PbZrO₃ (space group Amm2) was studied in GLLB-SC, where its mean electron effective mass equals 0.41 electron masses.
VAl₂F₉ (space group Cmcm) was studied in PBE+U, where its formation energy equals -3.7 eV per atom.